First-principles data

* a-InGaZnO (In:Ga:Zn = 1:4:1), O atom (bonded to 1 In and 2 Ga; 3.59 Å from the defect) at interstitial H (charge +1; as a hydroxyl; nearest metals Ga at 2.3 Å, Ga at 2.6 Å, In at 2.7 Å, Zn at 3.0 Å and Ga at 3.2 Å): HSE06 on r²SCAN geometries (remark: such values missed their lab check; a learned potential made the glass) ¹⁷O QCC (C_Q) 5.13 MHz
* SiH2Cl* on Ni/Si-terminated NiSi(111) bearing 0.6 pre-adsorbed 1,4-diisopropyl-1,4-diazabutadiene (iPr-dad) molecules per nm², 1.54 nm² cell, iPr-dad: 1,4-diisopropyl-1,4-diazabutadiene: r²SCAN+rVV10//rev-vdW-DF2 (remark: the same calculation in rev-vdW-DF2 missed its lab check on clean surfaces) ΔE_form with SiH4, HCl and H2 gases as the energy reference -1.96 eV